{"compound": "Sc-alloyed GaN in the layered hexagonal phase (layers held flat, 33.3% Sc on cation sites, ordered in full columns along c)", "system": "unstrained Ga32Sc16N48 supercell", "method": "DFT (PBEsol)", "lattice constant a [Å]": 3.454, "c-axis lattice parameter [Å]": 4.532}
{"compound": "layered hexagonal Al0.75Sc0.25N alloyed with B (8.33% of the cation sublattice), flat layers imposed", "system": "relaxed lattice parameters and positions (zero stress), one Al32Sc12B4N48 SQS, no configurational averaging", "method": "DFT-LDA", "remark": "not checked against measurements", "lattice constant a [Å]": 3.331, "c-axis lattice parameter [Å]": 4.277}